Q: What does LDA give for the Zn2CdS3(1 1 0) surface in Cmc21 (d_slab = 17.5 Å)?
A: The ionization potential is 6.05 eV.

Task: estimate the r²SCAN result for the LaPdAgSn2(1 0 0) surface in P4/nmm (d_slab = 4.6 Å).
Answer: surface energy 0.96 J/m²